1. IrO3 [R-3c]: r²SCAN net magnetization 0.00 μB/atom
2. Sn₃Ga₈Te₁₇ [Pm]: r²SCAN+rVV10 net magnetization 0.00 μB/atom
3. Nb₃KO₅F₆ [P6₃22]: r²SCANh net magnetization 0.00 μB/atom
4. GaCuGe₂P₄ [I4̄]: r²SCAN+rVV10 net magnetization 0.00 μB/atom
5. AlGaSiO₄ [P6₃]: r²SCAN net magnetization 0.00 μB/atom
6. GaBa₃N₃ [P6₃/m]: r²SCAN net magnetization 0.00 μB/atom
7. K₂I₄O₁₁ [P1]: HSE06 net magnetization 0.00 μB/atom
8. BaAu2SnS4 [I222]: r²SCAN+rVV10 net magnetization 0.00 μB/atom
9. cubic Al₃Ti: r²SCAN net magnetization 0.00 μB/atom
10. Hf₂As₃ [P4/nmm]: r²SCAN net magnetization 0.00 μB/atom
11. MgHgSn [F-43m]: r²SCAN+rVV10 net magnetization 0.00 μB/atom
12. ZnMg₂O₃ [P3̄m1]: HSE06 net magnetization 0.00 μB/atom